{"compound": "langasite-type Ca3Ga3TaSi2O14", "method": "DFT-HSE06", "calculated band gap [eV]": 5.88}
{"compound": "Ba5Ru2O9I2", "space_group": "R3m", "method": "r²SCAN+rVV10", "largest atomic moment [μB]": 1.41, "magnetisation [T]": 0.00, "lead of parallel spins over the best other order [meV per magnetic atom]": -24}
{"compound": "Li7AlNb2O10", "space_group": "P-1, No. 2", "system": "(-212) slab", "method": "DFT-r2SCAN", "surface energy [J/m²]": 0.94}
{"compound": "Hf4SiC2", "space_group": "Cmcm, No. 63", "system": "He_i defect", "method": "DFT-r2SCAN", "remark": "in a cell of 28 atoms", "binding energy of one added He atom [eV]": -2.85, "volume that one added He atom takes up [Å³]": 2.6}
{"compound": "Zn38PtGeTe40", "space_group": "Pm, No. 6", "method": "DFT-HSE06", "calculated band gap [eV]": 0.56}
{"compound": "CaV2O4", "space_group": "I41/amd, No. 141", "method": "DFT-HSE06", "calculated least direct gap [eV]": 2.57, "density [g/cm³]": 4.08, "energy above competing phases [meV/atom]": 58, "experiment": "CaV2O4 (calcium ferrite type, Pnma): optical gap = 0.07 eV (polycrystal, optical conductivity)"}
{"compound": "ZnPtO3", "space_group": "R-3, No. 148", "method": "DFT-HSE06", "calculated band gap [eV]": 3.31}
{"compound": "HfSiO4", "space_group": "Cmcm, No. 63", "method": "DFT-HSE06", "calculated least direct gap [eV]": 5.30, "calculated band gap with spin-orbit coupling [eV]": 4.94, "experiment": "HfSiO4 (amorphous): band gap = 6.0 eV"}
{"compound": "Mg9Co3Ga4O9", "space_group": "P4/mmm, No. 123", "method": "DFT-r2SCAN", "bulk modulus [GPa]": 155}
{"compound": "Mg2TiO4", "space_group": "Pnma, No. 62", "system": "(121) slab", "method": "DFT-r2SCAN", "remark": "perhaps lowered by a distortion", "surface energy [J/m²]": 1.26}
{"compound": "CuGaGe2N4", "space_group": "I-4, No. 82", "method": "DFT-r2SCAN", "density [g/cm³]": 6.21, "energy above competing phases [meV/atom]": 69}
{"compound": "Pb26NiS27", "space_group": "R3m, No. 160", "method": "r²SCANh", "energy of formation [eV per atom]": -0.64}
{"compound": "Ag", "space_group": "C2/m, No. 12", "method": "r²SCAN+rVV10", "calculated band gap [eV]": 0.00, "experiment": "Ag (Fm-3m): band gap = 0 eV (a metal, no gap)"}
{"compound": "Mg2SnTe2I2", "space_group": "R-3m, No. 166", "system": "H_i defect", "method": "r²SCAN+rVV10, against HSE06's band edges", "defect's donor level, below the conduction-band bottom [eV]": 0.73, "defect's acceptor level, above the valence-band top [eV]": 0.32, "defect's deepest level, from the nearer band edge [eV]": 0.32, "formation energy of interstitial H⁺ at the valence-band top [eV]": 1.65}
{"compound": "Na2La2Mn2AlO10", "space_group": "I4/mmm, No. 139", "method": "DFT-r2SCAN", "volume [Å³ per atom]": 11.5}
{"compound": "LaAuSe", "space_group": "P63/mmc, No. 194", "method": "r²SCAN+rVV10", "net moment [μB per atom]": 0.00}
{"compound": "Sr5Hf2N6", "space_group": "C2/m", "method": "DFT-HSE06", "calculated least direct gap [eV]": 2.51, "calculated band gap with spin-orbit coupling [eV]": 2.21}
{"compound": "PdGeS", "space_group": "Pca21, No. 29", "method": "DFT-HSE06", "calculated least direct gap [eV]": 0.91, "calculated band gap with spin-orbit coupling [eV]": 0.46}
{"compound": "RaCd30S31", "space_group": "R-3", "method": "DFT-PBEsol", "bulk modulus [GPa]": 78}
{"compound": "Y15Ga3TeS11", "space_group": "P1, No. 1", "method": "RPBE", "remark": "−0.81 eV and −0.52 eV on other faces", "adsorption energy of N by RPBE [eV]": -0.58}
{"compound": "MgBe12C5N2", "space_group": "I-4m2, No. 119", "method": "r²SCAN+rVV10", "shear modulus [GPa]": 186, "Young's modulus [GPa]": 423}
{"compound": "Ba3Hf5O13", "space_group": "I-4m2, No. 119", "system": "(001) slab", "method": "DFT-r2SCAN", "adsorption energy of whole CH4 in r2SCAN [eV]": -0.31}
{"compound": "Sc2W5B7", "space_group": "Cmcm, No. 63", "method": "DFT-r2SCAN", "energy of formation [eV per atom]": -0.59}
{"compound": "K2CuVSe4", "space_group": "Fddd, No. 70", "method": "DFT-r2SCAN", "density [g/cm³]": 3.79, "energy above competing phases [meV/atom]": 16, "cohesive energy [eV/atom]": 3.59}
{"compound": "LaBiAl2O6", "space_group": "R3, No. 146", "method": "G₀W₀@r²SCAN (with r²SCAN's spin-orbit coupling added)", "calculated least direct gap by G0W0 with spin-orbit coupling [eV]": 4.69, "calculated excess of the least direct gap over the band gap by G0W0 with spin-orbit coupling [eV]": 0.11}
{"compound": "Li3Ga2Nb4O8", "space_group": "P-3m1", "method": "DFT-r2SCAN", "energy of formation [eV per atom]": -2.31}
{"compound": "Mn2HfN3", "space_group": "C2/m, No. 12", "method": "DFT-r2SCAN", "volume [Å³ per atom]": 10.8}
{"compound": "Ti2AuO", "space_group": "P63/mmc", "method": "DFT-r2SCAN", "bulk modulus [GPa]": 179}
{"compound": "Mg3NiO4", "space_group": "Pm-3m, No. 221", "method": "r²SCAN+U+rVV10", "net moment [μB per atom]": 0.00}
{"compound": "Rb2MgSb4O12", "space_group": "R-3, No. 148", "method": "r²SCAN+rVV10", "energy of formation [eV per atom]": -1.86}
{"compound": "Be19Sn3Ge20P38", "space_group": "P2, No. 3", "system": "(11-1) slab", "method": "DFT-r2SCAN", "surface energy [J/m²]": 1.05}
{"compound": "Li9MoN5", "space_group": "I-4, No. 82", "method": "evGW0 from r²SCAN", "least direct gap by evGW0 [eV]": 4.26}